First-principles data

Q: What does r²SCAN+U give for ferrous pyrophosphate [P-1, No. 2]?
A: The magnetic moment per atom is 0.00 μB per atom.

Task: estimate the r2SCAN result for AgMn(PO4)2 [C2/m, No. 12].
Answer: average volume per atom 11.5 Å³/atom